Calculated properties

At the ωB97X-D3(BJ) level, gaseous Ti(iPr)(OMe)3⁻ (doublet, anion of: isopropyltrimethoxotitanium) shows a largest O-Ti-O angle of 122 degrees.